Calculated properties

Q: What does r2SCAN give for an In atom (bonded to 7 O; to 6 O without the defect; 2.94 Å from the defect) at interstitial H (charge -1; as a hydroxyl; nearest metals In at 2.6 Å, In at 2.6 Å, Ga at 2.8 Å, Ga at 2.9 Å and In at 2.9 Å) in amorphous In-Ga-O with In:Ga = 2:1 (remark: not checked against measurements; a learned potential made the glass; it may ionize in a larger cell; metals trap two of the electrons, and in HSE06 such forms are almost never as stable as charge +1; includes a lasting rearrangement of the glass; without the cell's charged background, about 0.2 eV higher per unit of positive charge; with the core hole its sign may differ)?
A: The In 1s binding energy shift without final-state effects, relative to the In average in the defect-free film is -0.07 eV and the In 1s binding energy shift in the initial-state approximation, relative to the same atom without the defect is 0.25 eV.